[r²SCAN with HSE06 band edges] Al8SbAs7 (space group F-43m, no. 216), Ni_{i}, ordered phase of the alloy (remark: a lower state may be missing; such peaks were too low in GaN): peak emission energy Eem for electron capture at charge +1 (if radiative) = 0.99 eV
[r²SCAN with HSE06 band edges] Al3InAs4 (space group P-43m, no. 215), Ge_{As}, ordered phase of the alloy (remark: such peaks were too low in GaN; this method missed its lab check on levels): peak emission energy Eem for electron capture at charge 0 (if radiative) = 1.44 eV
[r²SCAN with HSE06 band edges] Al3GaP4 (space group P-43m, no. 215), Co_{i}, ordered phase of the alloy (remark: a lower state may be missing; such peaks were too low in GaN): luminescence band maximum for radiative capture of a hole by the defect with charge 0 = 1.36 eV
[r²SCAN+rVV10 with HSE06 band edges] galena (lead sulfide), Ru_{Pb} (remark: such peaks were too low in GaN; this method missed its lab check on levels): luminescence band maximum for radiative capture of a hole by the defect with charge 0 = 0.40 eV
[r²SCAN+rVV10 with HSE06 band edges] stibnite antimony trisulfide, B_{i} (remark: a lower state may be missing; such peaks were too low in GaN): luminescence band maximum for radiative capture of a hole by the defect with charge +2 = 0.79 eV
[r²SCAN with HSE06 band edges] CuAu-ordered GaAlAs2 (space group P-4m2), Nb on Ga's site, an ordered alloy (remark: such peaks were too low in GaN): peak emission energy Eem for electron capture at charge +1 (if radiative) = 1.16 eV
[r²SCAN with HSE06 band edges + a polaron self-interaction correction] Zn4SeS3 (space group P-43m, no. 215), Bi_{Zn}, ordered phase of the alloy (remark: such peaks were too low in GaN): luminescence band maximum for radiative capture of a hole by the defect with charge 0 = 1.51 eV
[r²SCAN+rVV10 with HSE06 band edges] AlIn3As4 (space group P-43m, no. 215), Rh_{Al}, ordered phase of the alloy (remark: such peaks were too low in GaN): luminescence band maximum for radiative capture of a hole by the defect with charge 0 = 0.42 eV
[r²SCAN+rVV10 with HSE06 band edges] orthorhombic Sb2Se3 (space group Pnma), Bi on Se's site, on the 4c site with 3 Sb neighbours at a mean 2.87 Å (remark: a lower state may be missing; such peaks were too low in GaN; this method missed its lab check on levels): luminescence band maximum for radiative capture of a hole by the defect with charge -1 = 0.45 eV
[r²SCAN+rVV10 with HSE06 band edges] Ge4Se3S (space group P-1, no. 2), Rh_{Ge}, ordered alloy, 2i site coordinated by 1 S and 2 Se, mean distance 2.53 Å (remark: a lower state may be missing; such peaks were too low in GaN): luminescence band maximum for radiative capture of a hole by the defect with charge -1 = 0.44 eV
[r²SCAN with HSE06 band edges] cubic scandium oxide, Mo_{i} (remark: a lower state may be missing; such peaks were too low in GaN): luminescence band maximum for radiative capture of a hole by the defect with charge +1 = 2.08 eV
[r²SCAN with HSE06 band edges] Zn3MgSe4 (space group P-43m, no. 215), Cr_{Mg}, ordered phase of the alloy (remark: such peaks were too low in GaN; this method missed its lab check on levels): peak emission energy Eem for electron capture at charge +1 (if radiative) = 1.37 eV
[r²SCAN with HSE06 band edges + a polaron self-interaction correction] rutile MgF2 (space group P42/mnm), Ba on Mg's site (remark: such peaks were too low in GaN): peak emission energy Eem for electron capture at charge +1 (if radiative) = 4.95 eV
[r²SCAN+rVV10 with HSE06 band edges] AlSb (space group F-43m), vanadium (V, which isn't a vacancy) on Al's site (remark: such peaks were too low in GaN; this method missed its lab check on levels): luminescence band maximum for radiative capture of a hole by the defect with charge -1 = 1.07 eV
[r²SCAN with HSE06 band edges] rhombohedral yttrium oxyfluoride (space group R-3m, no. 166), Ir_{Y} (remark: such peaks were too low in GaN): peak emission energy Eem for electron capture at charge 0 (if radiative) = 2.33 eV
[r²SCAN with HSE06 band edges] rhombohedral BaTiO3 (space group R3m), Si on Ba's site (remark: such peaks were too low in GaN): luminescence band maximum for radiative capture of a hole by the defect with charge 0 = 1.92 eV
[r²SCAN+rVV10 with HSE06 band edges] 2H-molybdenum diselenide, Er_{Mo} (remark: the carriers may be the host's own; such peaks were too low in GaN; this method missed its lab check on levels): peak emission energy Eem for electron capture at charge 0 (if radiative) = 1.03 eV
[r²SCAN with HSE06 band edges] LiNbO3-type lithium tantalate, Pb_{Li} (remark: such peaks were too low in GaN): peak emission energy Eem for electron capture at charge +3 (if radiative) = 1.43 eV
[r²SCAN+rVV10 with HSE06 band edges] Al4Sb3As (space group P-43m, no. 215), I_{Sb}, ordered phase of the alloy (remark: a charge may not be stable; such peaks were too low in GaN): luminescence band maximum for radiative capture of a hole by the defect with charge +1 = 0.61 eV
[r²SCAN+rVV10 with HSE06 band edges] 2H-molybdenum ditelluride, Au_{i} (remark: a lower state may be missing; a charge may not be stable; such peaks were too low in GaN): luminescence band maximum for radiative capture of a hole by the defect with charge 0 = 0.77 eV
[r²SCAN with HSE06 band edges] ZrSiO4 (space group I41/amd), N on O's site (remark: such peaks were too low in GaN; this method missed its lab check on levels): peak emission energy Eem for electron capture at charge 0 (if radiative) = 2.84 eV
[r²SCAN with HSE06 band edges] monoclinic Al7GaN8 (space group Cm, No. 8), Bi replacing Al, ordered alloy, Wyckoff position 4b, coordinated by 4 N at an average distance of 1.89 Å (remark: such peaks were too low in GaN): peak emission energy Eem for electron capture at charge +1 (if radiative) = 2.02 eV
[r²SCAN with HSE06 band edges + a polaron self-interaction correction] Al7BN8 (space group Cm, no. 8), Na_{Al}, chemically ordered alloy, 4b site, 4 N neighbors, mean bond length 1.90 Å (remark: a lower state may be missing; such peaks were too low in GaN): peak emission energy Eem for electron capture at charge -1 (if radiative) = 2.07 eV